{"formula": "monoclinic fergusonite LuNbO4", "xc": "the study of doping limits (r2SCAN, against HSE06's band edges)", "n-type Fermi-level pinning position below the conduction band edge [eV]": 0.51, "p-type doping limit above the VBM [eV]": 1.33}
{"formula": "Tl2Nb3HS6", "sg": "P63/mcm", "xc": "r2SCAN", "bulk modulus B_0 [GPa]": 54}